Computed values

With transition-state theory on rev-vdW-DF2//r2SCAN+rVV10, we obtain for the reaction O-H* + HfCp(NMe2)3 → O-Hf(C5H5)(NMe2)2* + HNMe2 (HfCp(NMe2)3 = (cyclopentadienyl)tris(dimethylamido)hafnium) at a full inhibitor layer of butyl(dimethylamino)dimethylsilane (bound by SiMe2(nBu)(NMe2) + H* → SiC6H15* + C2H7N; 2.1 per nm²) on amorphous SiO₂ with 4.1×10¹⁴ OH/cm² (1.45 nm² cell, gas at 10 Pa) (remark: not checked against measurements; a spectator ligand has slipped on or left its metal; an unconfirmed saddle; one patch of a glass that a learned potential made; the separated products may be too high; the slab has a lower form; with estimated vibrations) a lg(r_net / s⁻¹) per site, competing pathways excluded, T = 150 °C of -9.9, a lg(r_net / s⁻¹) per site, competing pathways excluded, T = 250 °C of -8.8 and a lg(r_net / s⁻¹) per site, competing pathways excluded, T = 350 °C of -8.0.